Formula & Symmetry & System & Functional & Result \\
\hline
MnPt₂Ag & P4/mmm & neutral Pt-on-Ag antisite defect (PtAg), supercell size: 32 atoms & DFT-PBEsol & density of states within about 0.4 eV of the Fermi energy 0.704 states/eV per atom; total magnetic moment per cell 0.000 Bohr magnetons; maximum spin magnetic moment on a single atom 3.475 Bohr magnetons \\
ordered Ge₂.₅Si₂.₅C & P1 & - & rev-vdW-DF2 & density of states within about 0.4 eV of the Fermi energy 0.147 states/eV per atom \\
Ag₇Al & P1̄ & neutral B interstitial defect (Bᵢ), supercell size: 24 atoms & DFT-PBEsol & density of states within about 0.4 eV of the Fermi energy 0.260 states/eV per atom \\
Nb2W2S7Te & Cm & - & GFN1-xTB (tight binding) & density of states within about 0.4 eV of the Fermi energy 0.784 states/eV per atom \\